DFT results

We ran PBEsol on neutral C(Si) (next to 1 C) in Si3CGe2 in C222_1, No. 20 (24-atom supercell, referenced to the pure elements) and found that its ΔEf is 2.47 eV.

When neutral V(Ni) (site 3 of 4) in Mn2PtNi9 in Cmmm, No. 65 (24-atom supercell, referenced to the pure elements) is calculated with SevenNet-l3i5 (machine-learned potential), the ΔEf is 1.21 eV.

When neutral V(N) (3-fold site) in AlB4N5 in I-4, No. 82 (30-atom supercell, referenced to the pure elements) is calculated with SevenNet-0 (machine-learned potential), the ΔEf is 5.09 eV.

When a neutral Al-on-Ag antisite in Ni3AgAl4 in P4/mmm (32-atom cell, from the pure elements) is calculated with HSE06 (remark: doubtful: it includes the strain energy of another functional's geometry), the ΔEf is 0.48 eV.